Computed values

amorphous form of InGaZnO4, Zn atom (bonded to 4 O at 1.85 to 2.40 Å), defect-free, melt-quenched sample 2 by r²SCAN with semicore states (remark: such values missed their lab check; a learned potential made the glass) -> C_Q (e²qQ/h) of ⁶⁷Zn 44.7 MHz